First-principles data

MgFeNi₂C (No. 123), uniaxial [100] strain of -1%
functional: PBEsol+SOC
net magnetization: 0.02 Bohr magnetons per atom

MgHgZn₂S₄ (No. 121)
functional: r2SCAN
density: 4.611 g/cm3
mean nearest-neighbour distance: 2.386 Å
unit-cell parameter a: 5.544 Å
cell parameter along the c axis: 11.34 Å
average nearest-neighbor distance at the 4-coordinate S site: 2.422 Å

LaRhBN (P4/nmm)
functional: PBEsol
softest optical mode frequency at q = 0 (negative if unstable): 109.7 1/cm
300 K lattice-scattering resistivity along c: 18.27 μΩ·cm
electron mean free path at 300 K: 12.77 nm

LiFeHf2O6 (R3)
functional: r²SCAN+rVV10
net magnetization: 0.50 Bohr magnetons per atom